Computed values

When the (213̄0) hexagonal Ti₂Zr surface (P6/mmm) is calculated with LDA, the surface energy γ is 2.20 J m⁻².
We ran r2SCAN on ZrRh2Cd (Fm-3m) and found that its total magnetic moment per atom is 0.00 μ_B/atom.